DFT results

According to HISS, Si on Ga's site near the interface of Al2O3 on cation-terminated In0.5Ga0.5As(001) (3.7 Å into the In0.5Ga0.5As from interface 1, the upper cation-terminated (001) face of In0.5Ga0.5As against Al2O3) (remark: one site in one model; shallow levels aren't counted) has a charge state with the lowest formation energy at every Fermi level in the In₀.₅Ga₀.₅As gap of 1 e.